DFT results

| compound | case | functional | result |
|---|---|---|---|
| Ce(H$_2$PO$_4$)(H$_2$O)$_8$³⁺ (aq) | tricapped trigonal prismatic, singlet, ligand bound by 1 phosphoryl O, protonated at phosphoryl O ×2; ligand, in any protonation state: phosphate | ωB97M-V/SMD//B3LYP-D4 with no outer waters | orbital energy of the HOMO -11.422 eV; lowest unoccupied MO energy (orbital may be spatially diffuse) -3.204 eV; solvation energy from a continuum solvent model -1879.8 kJ mol⁻¹; μ about the COM 24.53 D |
| [Zn(HO$_2$)(OH)(H$_2$O)$_3$] in water | distorted trigonal bipyramidal, singlet, ligand bound by 1 O, protonated at O; ligand, in any protonation state: peroxide | ωB97M-V/SMD//B3LYP-D4 with no outer waters | orbital energy of the HOMO -9.335 eV; lowest unoccupied MO energy (orbital may be spatially diffuse) 0.659 eV; solvation energy from a continuum solvent model -176.4 kJ mol⁻¹; magnitude of the dipole moment 9.23 D |
| aqueous-phase [MoF$_2$(OH)$_3$(H$_2$O)]− | distorted octahedral, triplet | ωB97M-V/SMD//B3LYP-D4 with no outer waters | orbital energy of the HOMO -7.825 eV; lowest unoccupied MO energy (orbital may be spatially diffuse) 0.728 eV; solvation energy from a continuum solvent model -318.3 kJ mol⁻¹; μ about the COM 6.40 D |
| [Ru(C$_4$H$_4$NO$_2$)(H$_2$O)$_5$]²⁺(aq) | octahedral, doublet, ligand bound by 1 amide N; ligand, in any protonation state: succinimidate | ωB97M-V/SMD//B3LYP-D4 with no outer waters | orbital energy of the HOMO -9.856 eV; lowest unoccupied MO energy (orbital may be spatially diffuse) -1.448 eV; solvation energy from a continuum solvent model -926.0 kJ mol⁻¹; μ about the COM 12.40 D |
| [Ga(C$_5$H$_7$O$_2$)(H$_2$O)$_4$]²⁺(aq) | octahedral, singlet, ligand bound by 2 carbonyl O; ligand, in any protonation state: acetylacetonate | ωB97M-V/SMD//B3LYP-D4 with no outer waters | orbital energy of the HOMO -9.425 eV; lowest unoccupied MO energy (orbital may be spatially diffuse) 0.196 eV; solvation energy from a continuum solvent model -865.9 kJ mol⁻¹; μ about the COM 9.59 D |
| [AgI(H$_2$O)] in water | singlet state, linear geometry | ωB97M-V/SMD//B3LYP-D4 with no outer waters | orbital energy of the HOMO -8.810 eV; lowest unoccupied MO energy (orbital may be spatially diffuse) 0.352 eV; solvation energy from a continuum solvent model -83.8 kJ mol⁻¹; magnitude of the dipole moment 11.73 D |
| [ScF$_2$(H$_2$O)$_4$]⁺(aq) | octahedral, spin multiplicity 1 | ωB97M-V/SMD//B3LYP-D4 with no outer waters | orbital energy of the HOMO -12.499 eV; lowest unoccupied MO energy (orbital may be spatially diffuse) 0.419 eV; solvation energy from a continuum solvent model -427.5 kJ mol⁻¹; μ about the COM 16.71 D |
| [Hf(H$_2$NSO$_3$)(OH)$_3$(H$_2$O)$_2$] in water | distorted octahedral, singlet, ligand bound by 1 sulfuryl O; ligand, in any protonation state: sulfamate | ωB97M-V/SMD//B3LYP-D4 with no outer waters | orbital energy of the HOMO -10.872 eV; lowest unoccupied MO energy (orbital may be spatially diffuse) 0.592 eV; solvation energy from a continuum solvent model -190.2 kJ mol⁻¹; magnitude of the dipole moment 14.32 D |
| aqueous-phase [GeCl$_4$(OH)(H$_2$O)]− | octahedral, spin multiplicity 1 | ωB97M-V/SMD//B3LYP-D4 with no outer waters | orbital energy of the HOMO -9.898 eV; lowest unoccupied MO energy (orbital may be spatially diffuse) -0.025 eV; solvation energy from a continuum solvent model -234.2 kJ mol⁻¹; μ about the COM 6.53 D |
| [Au(OH)$_2$(H$_2$O)$_2$]⁺(aq) | square-planar configuration, multiplicity 1 | ωB97M-V/SMD//B3LYP-D4 with no outer waters | orbital energy of the HOMO -10.987 eV; lowest unoccupied MO energy (orbital may be spatially diffuse) -1.217 eV; solvation energy from a continuum solvent model -364.2 kJ mol⁻¹; μ about the COM 8.45 D |
| [Ni(CH$_3$O$_3$S)(H$_2$O)$_5$]⁺(aq) | octahedral, triplet, ligand bound by 1 sulfuryl O; ligand, in any protonation state: methanesulfonate | ωB97M-V/SMD//B3LYP-D4 with no outer waters | orbital energy of the HOMO -10.552 eV; lowest unoccupied MO energy (orbital may be spatially diffuse) 0.481 eV; solvation energy from a continuum solvent model -345.6 kJ mol⁻¹; μ about the COM 12.30 D |
| [Ti(C$_5$H$_7$NO$_4$)(OH)$_2$(H$_2$O)] in water | distorted octahedral, singlet, ligand bound by 1 amine N and 2 carboxyl O; ligand, in any protonation state: L-glutamate | ωB97M-V/SMD//B3LYP-D4 with no outer waters | orbital energy of the HOMO -10.345 eV; lowest unoccupied MO energy (orbital may be spatially diffuse) 0.276 eV; solvation energy from a continuum solvent model -154.7 kJ mol⁻¹; magnitude of the dipole moment 12.13 D |
| [Zn(C$_6$H$_5$O$_3$)(H$_2$O)$_4$]⁺(aq) | octahedral, singlet, ligand bound by 1 carbonyl O and 1 phenolic O; ligand, in any protonation state: maltolate | ωB97M-V/SMD//B3LYP-D4 with no outer waters | orbital energy of the HOMO -8.165 eV; lowest unoccupied MO energy (orbital may be spatially diffuse) 0.401 eV; solvation energy from a continuum solvent model -311.5 kJ mol⁻¹; μ about the COM 9.86 D |
| [MoOF(OH)$_4$]2- in aqueous media | distorted octahedral, S = 1/2 | ωB97M-V/SMD//B3LYP-D4 with no outer waters | orbital energy of the HOMO -7.645 eV; lowest unoccupied MO energy (orbital may be spatially diffuse) 0.952 eV; solvation energy from a continuum solvent model -905.5 kJ mol⁻¹; μ about the COM 1.96 D |
| [VO(C$_6$H$_5$O$_2$)(OH)(H$_2$O)$_2$]⁺(aq) | distorted octahedral, singlet, ligand bound by 1 phenolic O and 1 phenolic OH, protonated at coordinated phenolic O; ligand, in any protonation state: catecholate | ωB97M-V/SMD//B3LYP-D4 with no outer waters | orbital energy of the HOMO -8.606 eV; lowest unoccupied MO energy (orbital may be spatially diffuse) -1.383 eV; solvation energy from a continuum solvent model -337.6 kJ mol⁻¹; μ about the COM 12.68 D |
| aqueous-phase [FeCl$_4$]− | tetrahedral, sextet | ωB97M-V/SMD//B3LYP-D4 with no outer waters | orbital energy of the HOMO -10.354 eV; lowest unoccupied MO energy (orbital may be spatially diffuse) -1.303 eV; solvation energy from a continuum solvent model -172.8 kJ mol⁻¹; μ about the COM 0.01 D |
| aqueous-phase [Pb(C$_6$H$_5$O$_7$)(H$_2$O)$_2$]− | roughly square pyramidal, singlet, ligand bound by 1 alcohol OH and 2 carboxyl O, protonated at coordinated alcohol O; ligand, in any protonation state: citrate | ωB97M-V/SMD//B3LYP-D4 with no outer waters | orbital energy of the HOMO -9.603 eV; lowest unoccupied MO energy (orbital may be spatially diffuse) 0.789 eV; solvation energy from a continuum solvent model -392.3 kJ mol⁻¹; μ about the COM 22.29 D |
| [BF$_3$(H$_2$O)] in water | singlet with a tetrahedral ligand arrangement | ωB97M-V/SMD//B3LYP-D4 with no outer waters | orbital energy of the HOMO -13.288 eV; lowest unoccupied MO energy (orbital may be spatially diffuse) 0.615 eV; solvation energy from a continuum solvent model -88.0 kJ mol⁻¹; magnitude of the dipole moment 7.54 D |
| [WF$_7$(OH)]2- in aqueous media | dodecahedral, S = 0 | ωB97M-V/SMD//B3LYP-D4 with no outer waters | orbital energy of the HOMO -11.093 eV; lowest unoccupied MO energy (orbital may be spatially diffuse) -0.336 eV; solvation energy from a continuum solvent model -830.6 kJ mol⁻¹; μ about the COM 2.74 D |
| [Sn(C$_2$H$_8$N$_2$)(H$_2$O)$_2$]²⁺(aq) | distorted seesaw, singlet, ligand bound by 2 amine N; ligand, in any protonation state: ethylenediamine | ωB97M-V/SMD//B3LYP-D4 with no outer waters | orbital energy of the HOMO -9.846 eV; lowest unoccupied MO energy (orbital may be spatially diffuse) 0.435 eV; solvation energy from a continuum solvent model -870.3 kJ mol⁻¹; μ about the COM 3.88 D |
| aqueous [In(H2PO2)(H2O)5]²⁺ | octahedral, singlet, ligand bound by 1 O; ligand, in any protonation state: hypophosphite | ωB97M-V/SMD//B3LYP-D4 with no outer waters | orbital energy of the HOMO -10.775 eV; lowest unoccupied MO energy (orbital may be spatially diffuse) -0.043 eV; solvation energy from a continuum solvent model -1009.6 kJ mol⁻¹; μ about the COM 17.11 D |
| [BiCl$_3$(H$_2$O)$_3$] in water | octahedral, spin multiplicity 1 | ωB97M-V/SMD//B3LYP-D4 with no outer waters | orbital energy of the HOMO -9.726 eV; lowest unoccupied MO energy (orbital may be spatially diffuse) 0.347 eV; solvation energy from a continuum solvent model -157.9 kJ mol⁻¹; magnitude of the dipole moment 14.03 D |
| [Sn(C$_3$H$_2$O$_4$)(H$_2$O)$_2$] in water | distorted seesaw, singlet, ligand bound by 2 carboxyl O; ligand, in any protonation state: malonate | ωB97M-V/SMD//B3LYP-D4 with no outer waters | orbital energy of the HOMO -9.765 eV; lowest unoccupied MO energy (orbital may be spatially diffuse) 0.497 eV; solvation energy from a continuum solvent model -184.1 kJ mol⁻¹; magnitude of the dipole moment 18.96 D |
| [Cu(C$_4$H$_4$O$_6$)(H$_2$O)$_3$] in water | octahedral, doublet, ligand bound by 1 alcohol OH and 2 carboxyl O, protonated at alcohol O and coordinated alcohol O; ligand, in any protonation state: L-tartrate | ωB97M-V/SMD//B3LYP-D4 with no outer waters | orbital energy of the HOMO -9.766 eV; lowest unoccupied MO energy (orbital may be spatially diffuse) -0.571 eV; solvation energy from a continuum solvent model -261.7 kJ mol⁻¹; magnitude of the dipole moment 22.55 D |
| [Zr(C$_{10}$H$_{12}$N$_2$O$_8$)(H$_2$O)$_2$] in water | dodecahedral, singlet, ligand bound by 2 amine N and 4 carboxyl O; ligand, in any protonation state: ethylenediaminetetraacetate | ωB97M-V/SMD//B3LYP-D4 with no outer waters | orbital energy of the HOMO -10.401 eV; lowest unoccupied MO energy (orbital may be spatially diffuse) 0.647 eV; solvation energy from a continuum solvent model -232.7 kJ mol⁻¹; magnitude of the dipole moment 2.85 D |
| [CeCl2(H2O)7]⁺ dissolved in water | capped square antiprismatic, doublet | ωB97M-V/SMD//B3LYP-D4 with no outer waters | orbital energy of the HOMO -9.194 eV; lowest unoccupied MO energy (orbital may be spatially diffuse) 0.299 eV; solvation energy from a continuum solvent model -372.6 kJ mol⁻¹; μ about the COM 5.85 D |
| aqueous [ReO3Cl(OH)(H2O)]⁻ | distorted octahedral, singlet | ωB97M-V/SMD//B3LYP-D4 with no outer waters | orbital energy of the HOMO -9.917 eV; lowest unoccupied MO energy (orbital may be spatially diffuse) -0.296 eV; solvation energy from a continuum solvent model -266.0 kJ mol⁻¹; μ about the COM 5.74 D |
| [B(C$_3$H$_3$O$_4$)(OH)$_2$(H$_2$O)] in water | tetrahedral, singlet, ligand bound by 1 carboxyl O, protonated at carboxyl O; ligand, in any protonation state: malonate | ωB97M-V/SMD//B3LYP-D4 with no outer waters | orbital energy of the HOMO -10.834 eV; lowest unoccupied MO energy (orbital may be spatially diffuse) 0.601 eV; solvation energy from a continuum solvent model -127.2 kJ mol⁻¹; magnitude of the dipole moment 11.36 D |
| [TiOCl$_4$]2- in aqueous media | square pyramidal, singlet | ωB97M-V/SMD//B3LYP-D4 with no outer waters | orbital energy of the HOMO -9.087 eV; lowest unoccupied MO energy (orbital may be spatially diffuse) 0.454 eV; solvation energy from a continuum solvent model -716.5 kJ mol⁻¹; μ about the COM 1.94 D |
| [Sn(C$_2$H$_4$NO$_2$)(OH)$_3$(H$_2$O)] in water | distorted octahedral, singlet, ligand bound by 1 amine N and 1 carboxyl O; ligand, in any protonation state: glycinate | ωB97M-V/SMD//B3LYP-D4 with no outer waters | orbital energy of the HOMO -10.376 eV; lowest unoccupied MO energy (orbital may be spatially diffuse) 0.302 eV; solvation energy from a continuum solvent model -194.7 kJ mol⁻¹; magnitude of the dipole moment 12.96 D |
| aqueous [Mn(OH)(H2O)5]⁺ | octahedral, sextet | ωB97M-V/SMD//B3LYP-D4 with no outer waters | orbital energy of the HOMO -8.683 eV; lowest unoccupied MO energy (orbital may be spatially diffuse) 0.419 eV; solvation energy from a continuum solvent model -358.9 kJ mol⁻¹; μ about the COM 7.90 D |
| [Zn(NO$_2$)(H$_2$O)$_4$]⁺(aq) | distorted octahedral, singlet, ligand bound by 2 O; ligand, in any protonation state: nitrite | ωB97M-V/SMD//B3LYP-D4 with no outer waters | orbital energy of the HOMO -10.199 eV; lowest unoccupied MO energy (orbital may be spatially diffuse) 0.422 eV; solvation energy from a continuum solvent model -397.3 kJ mol⁻¹; μ about the COM 16.43 D |